Simulation summary

compound	symmetry	case	theory	remark	substitution energy E_sub [eV]
CoAlSi	P21/m	Pd substituting for Co, 1 in 12	DFT-LDA	doubtful: it includes the strain energy of another functional's geometry	0.62
YNb2Pd9	I4/mmm	zinc-for-palladium substitution (ZnPd) (site 1 of 4), 1/18 substitution	HSE06 hybrid DFT	doubtful: it includes the strain energy of another functional's geometry	1.02
ScCu4Al	F-43m	Sn substituting for Al, 1 in 4	r2SCAN meta-GGA	-	0.31
cinnabar-type mercuric selenide	-	tin-for-selenium substitution (SnSe), 1/12 substitution	SevenNet-l3i5+D3(BJ) (machine-learned potential)	-	0.75
CsSiTe3	Cc	phosphorus-for-silicon substitution (PSi) (site 1 of 2), 1/8 substitution	MACE-MPA-0 (machine-learned potential)	-	0.87
Mg2SiO4 (magnesium orthosilicate)	Cmc2_1	tungsten-for-silicon substitution (WSi), 1/10 substitution	r2SCAN meta-GGA	doubtful: the run may have ended in a false, metastable or unconverged electronic or spin state	3.69
cubic indium germanate	-	yttrium-for-indium substitution (YIn), 1/8 substitution	r2SCAN meta-GGA	-	-5.56
Cu3SbS4	Pmn2_1	bismuth-for-sulfur substitution (BiS) (site 3 of 3), 1/16 substitution	HSE06 hybrid DFT	doubtful: it includes the strain energy of another functional's geometry	2.28
La2O3	R-3	Sr substituting for La (site 2 of 3), 1 in 12	GGA-PBEsol	-	3.63
NbSi2 (niobium disilicide)	P3_112	titanium-for-niobium substitution (TiNb), 1/9 substitution	PET-OMat-S (machine-learned potential)	-	-0.02
Ti5Rh3	P4/mmm	hafnium-for-titanium substitution (HfTi) (site 1 of 3), 1/20 substitution	GGA-PBEsol	-	0.06
YbCuAl2	C2/m	scandium-for-ytterbium substitution (ScYb) (20-fold site), 1/9 substitution	HSE06 hybrid DFT	doubtful: it includes the strain energy of another functional's geometry	0.04
Ni3ZnC	Pm-3m	Mg substituting for Zn, 1 in 8	GGA-PBEsol	-	-0.68
La2Pd4Ga3Si	C222	zinc-for-gallium substitution (ZnGa) (4-fold site), 1/9 substitution	HSE06 hybrid DFT	-	0.38
monoclinic nickel(II) tungstate	-	yttrium-for-tungsten substitution (YW), 1/4 substitution	r2SCAN meta-GGA	not the ground state; doubtful	1.31
WAlO4	Cmmm	In substituting for W, 1 in 4	LAK	doubtful: it includes the strain energy of another functional's geometry	1.38